crystal	case	method	remark	electric quadrupole coupling constant C_Q of the O-17 nucleus [MHz]
amorphous InGaZnO4	O atom (bonded to 1 In and 2 Ga at 1.81 to 2.07 Å), defect-free, quenched sample 6	LAK on r²SCAN geometries	such values missed their lab check; a learned potential made the glass	5.10